{"compound": "B2NAs", "space_group": "P-6m2", "method": "rev-vdW-DF2", "remark": "without LO-TO splitting", "top zone-centre optical mode [1/cm]": 1188}